Simulation summary

formula  symmetry  system  method  remark  theoretical band gap E_g [eV]  measured
tetragonal TiRh  P4/mmm, #123  -  HSE06  -  0.00  TiRh (phase not stated): band gap = 0 eV (a metal, no gap)
orthorhombic AlSeCl  Pmmn, #59  under 1.5 GPa pressure  DD-r2SCANH  -  2.62  -
orthorhombic RuPt2NiAl4  Cmmm, #65  under biaxial strain of +2% in the (010) plane  WC  -  0.00  -
tetragonal Ca3YPt4  I4/mmm, #139  uniaxial strain ε = +1.5% along [001]  PBEsol  -  0.00  -
rhombohedral Sr2BiSbO6  R-3, #148  -  HSE06  -  3.32  -
Si9C7  P3m1  at 8 GPa  HSE06  -  0.00  -
tetragonal MnFe5Tl4  P4/mmm, #123  fixed MnFe5Al4 cell  HSE06  -  0.00  -
orthorhombic RuPd2Au6  Immm, #71  -  r2SCAN  -  0.00  -
triclinic C2ClNO  P-1, #2  under 1 GPa pressure  HSE06+D3  -  4.95  -
trigonal TiPt2S3Se3  P3m1, #156  -  LDA  doubtful: the gap is so narrow that the bands may be crossed or inverted  0.07  -
rock-salt PbTe  Fm-3m  +3.6% shear strain between [110] and [001]  WC  -  0.47  unstrained PbTe (Fm-3m): band gap = 0.3 eV (approximate)
orthorhombic C4H6I2N2Zn  Cmcm, #63  under 4 GPa pressure  rVV10  -  3.15  -
cubic Ag3PO4  P-43n, #218  under biaxial strain of +2.25% in the (001) plane  PBEsol  doubtful: the gap is so narrow that the bands may be crossed or inverted  0.04  -
tetragonal Lu3Co2Zn  P4/mmm, #123  fixed Y3Co2Zn cell  PBEsol  -  0.00  -
hexagonal MoS3  P63, #173  -  PBEsol  -  0.21  -
Y5SeP4  R-3m  -  PBEsol  -  0.00  -
C18H4Cl4As4S4  P-1  -3% uniaxial strain along [001]  rVV10  -  0.75  -
orthorhombic Ba2CoAgN2  Pmmm, #47  -  HSE06  doubtful  0.60  -
trigonal Zr2PdAg3Al2  P3m1, #156  -  HSEsol  -  0.00  -
C14H10N4O4  P-1  -  HSE06+D3(BJ)  -  4.26  -
hexagonal VTe2  P-6m2, #187  fixed MoTe2 cell  HSE06  -  0.65  -
hexagonal Sc2Co3In  P63/mmc, #194  -  PBEsol  -  0.00  -
triclinic ZrTa3Pt2Ge4  P1, #1  -  SG4  -  0.00  -
orthorhombic ZnSnAs2  Pmm2, #25  -  PBEsol  -  0.00  ZnSnAs2 (I-42d): band gap = 0.73 eV